Cs$_2$CdGeS$_4$ (Fddd); r2SCAN+rVV10; DOS effective mass m$_d$* of the conduction band: 0.90 mₑ; effective conduction band density of states (300 K): 2.1e+19 cm⁻³; CB1–CB2 separation: 0.07 eV; hole effective mass: 1.7 mₑ; valence band DOS mass: 2.9 mₑ; 300 K effective density of valence-band states N$_V$: 1.2e+20 cm⁻³
ScTiCu$_4$ intermetallic (P4/mmm); r²SCAN; total magnetic moment per atom: 0.00 μB/atom
Ag$_5$Ga$_3$ intermetallic (Immm); r²SCAN; CIELAB lightness: 88; CIELAB red-green coordinate a*: 2; b* value: 1; chroma in the CIE L*a*b* colour space: 3
Y$_6$BiSb$_3$Te$_2$ (C2/m); r2SCAN+rVV10; unscreened Drude plasma energy: 3.86 eV; minimum Drude plasma frequency over polarization directions: 3.75 eV; lowest plasmon frequency: 1.05 eV; width of the transparency window above the plasmon: 0.00 eV; solar absorptance of an opaque sample: 62 %; light transmittance τ$_v$ of a 10 nm layer: 43 %
C$_4$H$_3$BrN$_2$O (P2$_1$/c); r2SCAN+rVV10; ⟨V$_{Bader}$⟩(C): 8.0 Å^3; ⟨V$_{Bader}$⟩(H): 4.5 Å^3; ⟨V$_{Bader}$⟩(O): 18.3 Å^3; ⟨V$_{Bader}$⟩(N): 13.4 Å^3; ⟨V$_{Bader}$⟩(Br): 32.8 Å^3
silver niobium sulfide AgNbS$_4$ (P1); r²SCAN; effective mass of electrons: 2.20 mₑ
francium silver americium iodide Fr$_2$AgAmI$_6$ (Fm$\bar{3}$m); r2SCAN+rVV10; intraband plasma frequency: 1.26 eV; root-mean-square Fermi velocity: 2.20 ×10⁵ m/s; ρλ: 72.8 ×10⁻¹⁶ Ω m²; current spin polarisation P: 100 %
Mo$_2$Pd$_3$Pt$_4$ intermetallic (C2/m); r²SCAN (remark: metallic, and in good metals electrons carry most of the heat); K/G: 2.37; v$_l$: 5.06 km/s; transverse sound velocity: 2.63 km/s; mean acoustic wave velocity: 2.94 km/s; characteristic Debye temperature Θ: 355 K; κ$_{min}$: 0.94 W m⁻¹ K⁻¹
radium lead fluoride RaPbF$_6$ (R$\bar{3}$); r²SCAN; cell volume per atom: 15.9 A^3/atom
InU3O10 (P-1); r2SCAN+U; formation energy from the elements: -3.03 eV/atom
yttrium nickel rhodium germanide YNiRhGe$_2$ (I$\bar{4}$m2); HSE06; calculated E$_{gap}$: 0.00 eV
barium zirconium titanium oxide Ba$_2$ZrTiO$_6$ (Fm$\bar{3}$m); r2SCAN shifted to the HSE06 gap; optical absorption edge at 10 μm⁻¹ (direct transitions only): 4.47 eV; coefficient of direct absorption for 589 nm light: 0.00 per μm; theoretical maximum power conversion efficiency of a 0.5 μm thick solar cell from direct absorption: 0.0 %
zirconium aluminum antimonide Zr$_6$AlSb$_2$ (P$\bar{6}$2m); r²SCAN; number of electrons in occupied 5p states per Sb atom: 3.7; E$_F$-referenced center of mass of the occupied Sb 5p partial DOS: -3.55 eV
Ba7H12F2 (P-6); HSE06; calculated E$_{gap}$: 4.41 eV
lanthanum aluminum oxide LaAl$_3$O$_6$ (C2/c); r²SCAN; number of electrons in occupied 2p states per O atom: 5.1; band center ε_2p − E$_{VBM}$ of occupied O states: -2.06 eV
Sr$_2$Ni$_3$IrSn$_4$ intermetallic (P$\bar{4}$m2); r²SCAN; modulus of elasticity in shear: 35.1 GPa; modulus of elasticity in tension: 92.8 GPa; Poisson ratio: 0.32; volumetric mass density: 8.04 g/cm³; bulk modulus: 87.5 GPa; universal anisotropy index (5G_V/G$_R$ + K$_V$/K$_R$ − 6): 0.18